Computed values

Formula & Symmetry & System & Method & Remark & Result \\
\hline
BaZrAs$_{2}$O$_{8}$ & C2/m & fixed BaTiAs$_{2}$O$_{8}$ cell & evGW@r²SCAN & - & calculated band gap 7.57 eV \\
NiAu & P4/nmm & pressurized to 8 GPa & r²SCAN+rVV10 & - & net moment 0.30 μB per atom \\
SnZr3SeTe7 & Pm & - & r²SCAN+D3(BJ) & - & mean distance from the Sn site to its 6 nearest neighbours 2.927 Å \\
monoclinic wolframite-type CuWO$_{4}$ & P2/c & +3% biaxial strain parallel to (010) & GGA-PBEsol & not the ground state; doubtful: two programs disagree under PBEsol & density of states within about 0.4 eV of the Fermi level 0.257 states/eV per atom; spin polarisation near the Fermi level -24.24 %; energy relative to the unstrained cell 9.682 meV/atom; mean in-plane stress, positive in tension 4.840 GPa \\
LaIn$_{2}$Ge$_{2}$ & P$\bar{3}$m1 & - & DFT-LDA & - & density of states within about 0.2 eV of the Fermi level 0.416 states/eV per atom \\
Si$_{2}$Ge$_{3}$C & Imm2 & - & r²SCAN & without LO-TO splitting & top optical phonon 651 cm⁻¹ \\
CdHg$_{2}$Zn$_{3}$S$_{6}$ & Pmm2 & - & Stillinger-Weber (force field) & - & bulk modulus 75 GPa \\
Mo2TaNbC4 & Pmm2 & on the lattice of Ti2TaNbC4 & vdW-DF3-opt1 & - & density of states within about 0.2 eV of the Fermi level 0.446 states/eV per atom \\
TiRhCoNi & Pmmm & - & r²SCAN+rVV10 & - & density of states within about 0.4 eV of the Fermi level 0.591 states/eV per atom; spin polarisation near the Fermi level -50.99 %; largest spin moment on one atom 1.665 μB; energy of mixing from TiRhCo2 and TiRhNi2 in the P4/mmm structure -54.98 meV/atom \\
YPd$_{2}$As$_{2}$ & P$\bar{3}$m1 & - & optB88-vdW & - & calculated band gap 0.00 eV \\
Na2K3Br5 & C2/m & on the lattice of Na2Tl3Br5 & HSE & - & calculated smallest direct gap 5.315 eV \\
Mg2CdZnTe4 & Amm2 & - & PET-OMAD-S (machine-learned potential) & - & lowest optical phonon at the zone centre (negative if imaginary) 27.29 cm⁻¹ \\
ZnCo$_{2}$Ga & Fm$\bar{3}$m & - & rev-vdW-DF2 & - & density of states within about 0.2 eV of the Fermi level 0.561 states/eV per atom; mean Fermi velocity 3.783 10⁵ m/s \\
RhIn$_{2}$ & Fm$\bar{3}$m & - & GGA-PBEsol & - & bulk modulus 108 GPa \\
PdCuSb$_{2}$ & P$\bar{3}$m1 & - & PET-OMAD-S (machine-learned potential) & - & volume 19.5 Å³ per atom \\
thortveitite-type In$_{2}$Si$_{2}$O$_{7}$ & - & -0.8% [010] uniaxial strain & evGW0@r²SCAN & doubtful: the step to a band edge, which was taken from another method's bands, may not hold here & calculated band gap 5.69 eV \\
Cr$_{2}$MoFe & Fm$\bar{3}$m & fixed V$_{2}$MoFe cell & MACE-MPA-0 (machine-learned potential) & - & lowest optical phonon at the zone centre (negative if imaginary) 167.1 cm⁻¹ \\
Ti$_{4}$Pt$_{4}$Pb$_{3}$Si & Amm2 & - & GGA-PBEsol & - & lowest optical phonon at the zone centre (negative if imaginary) 64.60 cm⁻¹ \\
MgGa2SiSb4 & I-42m & - & PET-OMat-S+D3(BJ) (machine-learned potential) & - & bulk modulus 48 GPa \\
Ni$_{3}$SbSn$_{2}$ & P6/mmm & - & HISS & - & density of states within about 0.2 eV of the Fermi level 0.430 states/eV per atom \\
SrLaS₂F & P4/nmm, tetragonal & - & GGA-PBEsol & - & lowest optical phonon at the zone centre (negative if imaginary) -25.52 cm⁻¹ \\
Mg2Cd3HgS6 & P3m1 & - & r²SCAN & without LO-TO splitting & top optical phonon 388 cm⁻¹ \\
Ba$_{3}$Cu$_{2}$O$_{5}$ & Immm & - & r²SCAN & - & volume 16.2 Å³ per atom \\
wurtzite-derived Zn$_{3}$MoN$_{4}$ & - & - & r²SCAN & - & static permittivity 14.0 \\
InAl3AsSb3 & Cm & at 3 GPa & r²SCAN & - & lowest optical phonon at the zone centre (negative if imaginary) 37.16 cm⁻¹ \\
In2AlBSb4 & Amm2 & - & PET-OMat-S (machine-learned potential) & - & bulk modulus 49 GPa \\
La2Ni3Sn & P-6m2 & - & SevenNet-l3i5 (machine-learned potential) & - & volume 21.6 Å³ per atom \\
FeNi$_{2}$Cu & P4/mmm & - & PET-OMat-S (machine-learned potential) & - & elastic constant C44 112.4 GPa; Poisson's ratio (Hill average) 0.302; longitudinal speed of sound in a polycrystal 5.441 km/s; transverse speed of sound in a polycrystal 2.897 km/s; elastic Debye temperature 430.8 K \\
Ba$_{2}$TlTaO$_{6}$ & Fm$\bar{3}$m & - & GGA-PBEsol & - & calculated smallest direct gap 2.728 eV \\
GaAl$_{3}$P$_{3}$Sb & Amm2 & - & HSE & - & density 3.376 g/cm³; mean distance to the nearest neighbour 2.407 Å; lattice constant a 3.987 Å; lattice constant b 7.990 Å; lattice constant c 11.28 Å; mean distance from the Sb site to its 4 nearest neighbours 2.565 Å \\
RuPd$_{2}$NiGe$_{2}$ & P$\bar{4}$m2 & +1% [001] uniaxial strain & r²SCAN & - & lowest optical phonon at the zone centre (negative if imaginary) 74.06 cm⁻¹ \\
In$_{2}$SnPb & I$\bar{4}$m2 & -1% [010] uniaxial strain & GGA-PBEsol & - & volume 27.1 Å³ per atom \\